Formula & Space group & Case & Functional & Remark & Result & observed \\
\hline
ZnBr3 & C2 & - & vdW-DF2 & doubtful: it relaxed to a cell whose proportions differ from the given one's by over 8% & E_form -0.95 eV per atom & - \\
Rb2I3Br & C2/m & - & TASK & doubtful & me* 1.76 mₑ & - \\
As2S2Se & R-3m & biaxially strained by +1.5% in the (0001) plane & r2SCAN+D3(BJ) & - & hole eff. mass (directional harmonic avg.) 0.475 mₑ; strain energy 4.131 meV/atom; average in-plane stress (tensile positive) 2.086 GPa & - \\
NiPt2 & Immm & nonmagnetic calculation & DFT-r2SCAN & - & volume 13.8 Å3/atom & - \\
Cd4S3Se & Pmc21 & - & MS1 & doubtful: it includes the strain energy of another functional's geometry & configurational energy (Pmn21 ordering taken as zero) 0.225 meV/atom & - \\
Au5CaSi2 & Immm & ε_[010] = +0.5%, uniaxial & DFT-r2SCAN & - & longest Ca–neighbour distance in the first coordination sphere 3.842 Å; mean transverse normal strain -0.185 % & - \\
BaCdS2O8 & R-3 & - & DFT-r2SCAN & doubtful & hole eff. mass (directional harmonic avg.) 3.616 mₑ & - \\
C7H6N4Se & P-1 & - & DD-r2SCANH & - & calculated band-gap energy 3.88 eV & - \\
HfVS4 & I-4 & spins antiparallel between neighbouring (001) planes & HSE12s & - & magnetic moment per atom 0.00 μB/atom & - \\
chalcopyrite CdSnP2 & I-42d & +2% biaxial strain in the (100) plane & TASK & - & calculated Eg (direct) 1.267 eV & unstrained CdSnP2 (chalcopyrite, I-42d): band gap = 1.17 eV (direct, lowest interband transition A) \\
Ti3Y5N8 & R-3m & ε_[1-100] = -1.6%, uniaxial & DFT-HSE06 & - & calculated band-gap energy 0.00 eV & - \\
AgSr5 & P4/mmm & biaxially strained by -2% in the (100) plane & DFT (LDA) & - & density of states N(E) averaged over approximately EF ± 0.2 eV 0.765 states/eV per atom; strain energy 5.595 meV/atom; average in-plane stress (tensile positive) -1.152 GPa & - \\
TiNi3 & Pmmn & - & MEAM (force field) & - & minimum optical phonon frequency ω_min at the Γ point (imaginary modes negative) 134.4 1/cm & - \\
NbTaMg4O9 & P3c1 & - & DD-r2SCANH & - & calculated band-gap energy 6.60 eV & - \\
ilmenite-type ZnTiO3 & R-3 & +3% biaxial strain in the (0001) plane, other dimensions held & DFT-PBEsol & - & strain energy 26.50 meV/atom; average in-plane stress (tensile positive) 13.30 GPa & - \\
MoWNbSe6 & Cm & at 3 GPa & rev-vdW-DF2 & - & density of states N(E) averaged over approximately EF ± 0.2 eV 0.399 states/eV per atom & - \\